Calculated properties

An O atom (bonded to 2 In and 2 Zn; 3.89 Å from the defect) at interstitial H (charge +1; as a hydroxyl; nearest metals Ga at 2.3 Å, In at 2.5 Å, In at 2.8 Å, In at 3.1 Å and Zn at 3.2 Å) in a-InGaZnO4 model prepared by cooling at 3 K/ps was studied in LAK on r2SCAN geometries (remark: such values missed their lab check; a learned potential made the glass; the sign means little, as η is near 1), where its ¹⁷O quadrupolar coupling constant C_Q equals -1.69 MHz.